Calculated properties

Q: What does DFT-r2SCAN give for an atomically thin sheet of InGa3Se4 (remark: doubtful)?
A: The conduction band minimum below the vacuum level is 4.0 eV.

Task: estimate the optB88-vdW result for a Sr2ZnGeN(010) slab (P21/m, No. 11) (3.8 Å thin film).
Answer: conduction band minimum below the vacuum level 2.1 eV

Task: estimate the SOGGA result for an atomically thin sheet of V2MnBr6 (C2/m, No. 12) (layer count 1) (remark: not the ground state).
Answer: conduction band minimum below the vacuum level 4.2 eV

Task: estimate the DFT (LDA) result for a Ga3AlN4(010) slab (Cm, No. 8) (7.9 Å thin film).
Answer: conduction band minimum below the vacuum level 4.1 eV

Task: estimate the HSE12+SOC result for a BiSO3F(010) slab (P21/m, No. 11) (3.5 Å thin film).
Answer: conduction band minimum below the vacuum level 4.1 eV

Task: estimate the HISS+SOC result for a MgCdZnTe3(010) slab (Cm, No. 8) (8.9 Å thin film).
Answer: conduction band minimum below the vacuum level 3.2 eV

When MgO (Fm-3m) is measured, the electron affinity is 1 eV.
Q: What does DFT-r2SCAN give for the (11-20) face of MgO (magnesium oxide) (P63mc, No. 186) (8.1 Å thin film)?
A: The conduction band minimum below the vacuum level is 2.2 eV.

Q: What does DFT-HSE06 give for a SrHN(010) slab (Pnma, No. 62) (5.8 Å thin film)?
A: The conduction band minimum below the vacuum level is 1.6 eV.

Experimentally, In2O3 (Ia-3) has an electron affinity of 4.5 eV.
Task: estimate the DFT-HSE06 result for a rhombohedral indium oxide(11-20) slab (8.3 Å thin film).
Answer: conduction band minimum below the vacuum level 5.4 eV

Q: What does r2SCAN+D3(BJ) give for an atomically thin sheet of PbCdBr2I2 (C2/m, No. 12) (N = 2 layers)?
A: The conduction band minimum below the vacuum level is 3.6 eV.

Q: What does DFT-r2SCAN give for the (010) surface of Tl2ZrSe3 (P21/m) (6.0 Å film)?
A: The conduction band minimum below the vacuum level is 3.9 eV.

Task: estimate the r2SCAN+D3(BJ)-ATM result for the (010) surface of Ga4BNP4 (Cm) (5.4 Å film).
Answer: conduction band minimum below the vacuum level 4.9 eV